Simulation summary

DFT-r2SCAN gives an O atom (of a hydroxyl; neighbours In at 2.20 Å (which has 4 O), In at 2.25 Å (5 O), In at 2.34 Å (6 O); H at 0.972 Å; 0.97 Å from the defect) at interstitial H (charge +1; as a hydroxyl; nearest metals In at 2.5 Å, In at 2.6 Å, In at 2.7 Å, Zn at 2.9 Å and Ga at 3.2 Å) in a-InGaZnO4 at a low density of 4.75 g/cm³ (remark: such values missed their lab check; a learned potential made the glass) a quadrupole coupling C_Q of ¹⁷O of -6.22 MHz and a field-gradient asymmetry η of 0.51.